At the rev-vdW-DF2//r2SCAN+rVV10 level, the reaction O-H* + Mo(MeCp)(CO)2(NO) → O-Mo(CO)2(NO)* + MeCpH (Mo(MeCp)(CO)2(NO) = dicarbonyl(methylcyclopentadienyl)(nitrosyl)molybdenum) on a-SiO2 with a surface OH coverage of 4.1 per nm² (A = 1.45 nm² per cell) (remark: not checked against measurements; one patch of a glass that a learned potential made; the slab has a lower form) shows a reaction energy to the adsorbed products, relative to the separated reactants of -0.22 eV, a reaction energy from the separated reactants to the separated products of 0.67 eV and an energy cost of desorbing the volatile by-product of 0.90 eV. According to rev-vdW-DF2, the reaction Mo(Cp)* + O* → Mo* + cyclo[CH(O)CHCHCHCH]* on Mo(321) (remark: this method puts whole depositions too far uphill) has a reaction energy at infinite separation of the adsorbed species of 1.71 eV. At the rev-vdW-DF2//r2SCAN+rVV10 level, the reaction N-H* + butanal → N-(butanal·H)* on AlN(0001) with three NH2 and one NH3 per four surface Al atoms (A = 1.00 nm² per cell) (remark: not checked against measurements; the polar slab has an unscreened field) shows a reaction energy to the adsorbed products, relative to the separated reactants of 0.11 eV. According to rev-vdW-DF2, cyclo[CCCHCHCH](ads) → CCHCHCHC(ads) on Ru(10-11) (remark: not checked against measurements) has a reaction energy at infinite separation of the adsorbed species of -0.96 eV. At the optB88-vdW//r2SCAN+rVV10 level, the reaction [S]* + Hf(MeCp)2Me(OMe) → Me* + [S]Hf(MeCp)2(OMe)* (Hf(MeCp)2Me(OMe) = methoxo(methyl)bis(methylcyclopentadienyl)hafnium) at a full inhibitor layer of butanethiol (bound by BuSH → C4H9* + S* + ½ H2; 2.7 per nm²) on clean tungsten (110) surface (A = 1.48 nm² per cell) (remark: not checked against measurements) shows a reaction energy to the adsorbed products, relative to the separated reactants of 0.04 eV and a reaction energy from the separated reactants to the separated products of 3.45 eV. According to optB88-vdW//rev-vdW-DF2, the reaction SiI2N(C(CH3)(NCH(CH3)2))(CH(CH3)2)* → SiIN(C(CH3)(NCH(CH3)2))(CH(CH3)2)* + I* on Co/Si-terminated CoSi(100) (remark: not checked against measurements) has a reaction energy at infinite separation of the adsorbed species of -0.44 eV. According to optB88-vdW//r2SCAN+rVV10, the reaction Hf(OtBu)4 → Hf(OtBu)3* + OtBu* (Hf(OtBu)4 = tetrakis(tert-butoxo)hafnium) at a full inhibitor layer of acetylacetone (enol) (bound by Hacac → C5H7O2* + ½ H2; 2.7 per nm²), less one molecule per cell, on bare Cu(111) (1.48 nm² cell) (remark: not checked against measurements; a product has no bond to the surface, and might desorb; includes a rearrangement of the surface; the inhibitors move aside, over an unknown barrier) has a reaction energy to the adsorbed products, relative to the separated reactants of -2.16 eV. According to r2SCAN+rVV10, the reaction butanal → butanal* (bound by its C and its O) on a-HfO2 with a surface OH coverage of 6.7 per nm² (A = 1.19 nm² per cell) (remark: not checked against measurements; one patch of a glass that a learned potential made) has a reaction energy to the adsorbed products, relative to the separated reactants of -0.92 eV.